Simulation summary

Crystal  Symmetry  Theory  Result
Li1 Pa1 S4 Tl2  P2/m  r²SCAN+rVV10  C11 60.1 GPa; C12 22.5 GPa; C13 28.9 GPa; C22 82.9 GPa; C23 33.2 GPa; C33 89.1 GPa
manganese phosphorus trisulfide  C2/m  r²SCAN+rVV10  C11 109 GPa; C12 32.8 GPa; C13 6.5 GPa; C22 110 GPa; C23 7.1 GPa; C33 34.9 GPa
As1 O3 Sr1  P1  DFT-r2SCAN  C44 24.0 GPa; C55 26.5 GPa; C66 32.0 GPa; C14 2.6 GPa; C15 -1.4 GPa; C16 -6.2 GPa
EuGaGe  P63/mmc  DFT-r2SCAN  C11 131 GPa; C12 34.8 GPa; C13 31.9 GPa; C33 67.3 GPa; C44 50.6 GPa
Fe4 Mg3 O24 V6  P-1  r²SCAN+U  C44 45.7 GPa; C55 43.0 GPa; C66 43.8 GPa; C14 -7.7 GPa; C15 -14.4 GPa; C16 0.4 GPa
Au4InSn5  Immm  DFT-r2SCAN  C44 14.7 GPa; C55 7.4 GPa; C66 23.5 GPa
Al2 Ca1 Cu4  I4/mmm  DFT-r2SCAN  C11 183 GPa; C12 86.6 GPa; C13 43.7 GPa; C33 209 GPa; C44 44.7 GPa; C66 38.9 GPa
Au4 Mg4 Y3  Immm  DFT-r2SCAN  C11 93.5 GPa; C12 72.5 GPa; C13 70.0 GPa; C22 93.7 GPa; C23 50.1 GPa; C33 94.5 GPa
C3 Mo2 Sc1 Zr1  Cm  DFT-r2SCAN  C44 116 GPa; C55 78.8 GPa; C66 120 GPa; C15 -16.8 GPa; C25 -0.9 GPa; C35 -22.6 GPa
Ta3NbW  C2/m  DFT-r2SCAN  C46 -7.9 GPa
O8 P2 Rh1 Sr1  C2/m  DFT-r2SCAN  C44 43.8 GPa; C55 43.6 GPa; C66 39.4 GPa; C15 -19.2 GPa; C25 -19.1 GPa; C35 -14.8 GPa
Cl2 H8 N4 Zn1  C2/m  r²SCAN+rVV10  C44 15.2 GPa; C55 17.0 GPa; C66 17.7 GPa; C15 -4.5 GPa; C25 2.9 GPa; C35 -14.7 GPa